When H-covered GaN(10-10) at a coverage of 2.0 H atoms/nm², starting from the clean surface (0.99 nm² cell) is calculated with r2SCAN+rVV10 (remark: from a provisional projection), the initial mean ICOHP of intact N–Ga backbonds, surface N later bonded to 1 added H is -7.05 eV and the mean ICOHP of the intact N–Ga back bonds after modification, for surface N bonded to 1 added H is -5.50 eV.